First-principles data

compound, symmetry, case, theory, result
yavapaiite-type BaGe(PO4)2, C2/m, -, r2SCAN, density 4.24 g/cm³; energy above competing phases -39 meV/atom; cohesive energy 5.51 eV/atom
Ti3Zn3C, Fd-3m, (111) surface, r2SCAN, surface energy 1.98 J/m2
rosiaite-type manganese(II) antimonate, -, -, r2SCAN+rVV10, density 6.07 g/cm³; energy above competing phases 47 meV/atom; cohesive energy 4.62 eV/atom
ZrNb2Tc, Immm, (010) surface, r2SCAN, surface energy 2.35 J/m2
CdMg2S5Zn2, #119, -, HSE06, theoretical least direct gap 3.43 eV; theoretical band gap with spin-orbit coupling 3.41 eV
NTi4, #12, -, r2SCAN, shear modulus 91 GPa; Young's modulus 227 GPa
Hf3Cu4Si4, Immm, (121) surface, RPBE, adsorption energy of H by RPBE -0.27 eV; adsorption energy of CO by RPBE -1.10 eV; adsorption energy of H less that of CO by RPBE 0.83 eV
Co10Ge3O16, #166, -, HSE06, theoretical least direct gap 3.36 eV; theoretical band gap with spin-orbit coupling 3.36 eV; density 5.97 g/cm³; energy above competing phases 0 meV/atom
O11P2W2, #11, silicon incorporated on the phosphorus sublattice, "r2SCAN, against HSE06's band edges", "defect's deepest level, from the nearer band edge 1.22 eV; dopant acceptor level above the valence-band top 1.22 eV"
Al2CaPt3, #191, -, r2SCAN, shear modulus 81 GPa; Young's modulus 206 GPa
Li3NdP2(0001) surface, #164, -, the study of adsorption in HSE06 (starting from r2SCAN's structures), adsorption energy of CO by HSE06 -0.28 eV
Bi2Ca2Se5, #164, -, r2SCAN+rVV10, elongation of the equilibrium shape 1; flatness of the equilibrium shape 3.72; share of the equilibrium shape on its main form of face 62 %; mean surface energy of the equilibrium shape 0.29 J/m²; formation energy of a 5 nm particle -1.178 eV per atom; sphericity of the equilibrium shape 0.67